Within r2SCAN+rVV10//rev-vdW-DF2, the reaction Rh(EtCp)(cod)* + H* → Rh(cod)* + EtCpH* on Rh(211) (EtCpH: 1-ethylcyclopentadiene, cod: 1,5-cyclooctadiene) (remark: the same calculation in rev-vdW-DF2 missed its lab check; an adsorbate's ring lies on the surface, and has nearly left its metal; the saddle is only one stage's, and another may be higher; a lower path, on which other bonds change too, may exist; the barrier may be far too high, as the path may not begin at the reactant's lowest pose; DFT didn't follow the whole path; the slab's lower magnetic state isn't used) is found to have a ΔE‡ from the separately adsorbed reactants of 1.16 eV.
The reaction Se-Se + HBr → Se-Br + H-Se of one molecule with one Se-Se bond in amorphous GeSe2 (at one 2.34 Å bond picked for a low transition state and for a low product, with the attacked Se bonded to 1 Se and 1 Ge, and the leaving Se to 1 Se and 1 Ge at an angle of 101° to the bond) was studied in rev-vdW-DF2 on r2SCAN+rVV10 geometries (remark: barely checked against measurements; a learned potential made the glass; other bonds change too; probably about 0.2 eV too low, to judge by coupled cluster on molecules; the highest of 2 saddles), where its E_TS − E(lowest state of the molecule beside the bond) equals 1.05 eV.
Within a collision-limit estimate on PBE0-D3(BJ), the gas-phase reaction RhCp(CO)(NCMe) → RhCp(CO) + MeCN (NCMe: acetonitrile) (remark: not checked against measurements; a ground state's spin is unsure) is found to have a log₁₀ of the upper-bound high-pressure-limit rate coefficient in s⁻¹ at 200 °C of 2.7.
Within r2SCAN+rVV10//rev-vdW-DF2, the reaction Ti(N(CH3)2)2Cl2* → Ti(CH3NCH2)(N(CH3)2)Cl2* + H* on Al-terminated Al3Ti(110) precovered with 7.1 CH3 per nm² (1.4 nm² cell) (remark: the same calculation in rev-vdW-DF2 missed its lab check on clean surfaces' barriers; the layer has a lower arrangement that the search missed; the program warned about an electronic state; the search may have missed a lower arrangement of the layer; the layer is metastable) is found to have an E_TS relative to the gas-phase reactant of 1.44 eV.
Within rev-vdW-DF2//r2SCAN+rVV10, the reaction O-Ti(OMe)3* + H2O → O-Ti(OH)(OMe)2* + MeOH (co-reactant's ligand exchange; following O-H* + Ti(OMe)4 → O-Ti(OMe)3* + MeOH; the grafted Ti is bonded to one O and one OH of the surface) on α-cristobalite SiO2(101) surface with 4.9 single silanol groups/nm² (1.63 nm² supercell) (remark: not checked against measurements) is found to have an initial-state adsorption energy ΔE_ads (negative if energetically favourable) of -0.72 eV, an E(separated products) − E(separated reactants) of 0.13 eV, an E(separated products) − E(separated reactants) at the best site found of 0.14 eV, an E(adsorbed products before desorption) − E(separated reactants) of -0.57 eV and a volatile by-product desorption energy of 0.71 eV.
Within optB88-vdW//rev-vdW-DF2, CH3NC(CH3)O* dissociation to CH3CNCH3* + O* at the (111) surface of copper (remark: not checked against measurements) is found to have a reaction energy E_rxn, non-interacting separate adsorbates of 1.29 eV.
Iridium diffusion via vacancies in Ti3SiC2 (P6_3/mmc) (occupying the Si lattice site, associated with a missing Si atom) was studied in r2SCAN meta-GGA (remark: this method missed its lab check; diffusion in real samples may be far faster), where its equilibrium-vacancy diffusion activation energy with μ_Si set to bulk Si equals 2.67 eV.
A Zn atom (bonded to 5 O; 3.66 Å from the defect) at an O vacancy holding one H (charge +1; as H on metal; the missing O was bonded to 1 In, 1 Ga and 1 Zn; nearest metals Ga at 1.7 Å, Zn at 1.8 Å, In at 2.3 Å, Zn at 3.4 Å and In at 3.5 Å) in a-In–Ga–Zn–O with cation ratio In:Ga:Zn = 5:1:3 was studied in r2SCAN meta-GGA (remark: not checked against measurements; a learned potential made the glass; without the cell's charged background, about 0.2 eV higher per unit of positive charge; with the core hole its sign may differ), where its ΔE_B(Zn 1s, initial state) with respect to the pristine-film Zn average equals -0.14 eV and its initial-state zinc 1s core-electron binding energy minus that of the same atom without the defect equals 0.07 eV.